First-principles data

Si0.5Ge0.5(100)-(2×1), with one H on each dimer atom versus methylated amorphous SiO2 (a model of SiOCH), with 2.8 Si-CH3 and 1.4 OH per nm², initial uptake of tricarbonyl(2,3-dimethylbutadiene)ruthenium with no inhibitor, precursor partial pressure 10 Pa / transition-state theory on ωB97M-V//r²SCAN+rVV10 (no better than guessing on published processes) (remark: r2SCAN+rVV10 missed its lab check on sticking probabilities; first steps on ideal surfaces, not a film's selectivity; one patch of a glass that a learned potential made; the slab may have a lower form; this approach missed its lab check on selectivity; uptake on H-terminated SiGe may be too low; uptake on SiOCH may be too low) / log10 rate ratio of uptake, H-terminated SiGe versus SiOCH, at 150 °C: -3.5